{"formula": "niobium(IV) chloride (NbCl4)", "sg": "C2/m, No. 12", "xc": "rev-vdW-DF2", "shortest Cl-Cl distance [Å]": 3.338, "shortest Cl-Nb distance [Å]": 2.314, "shortest Nb-Nb distance [Å]": 3.002}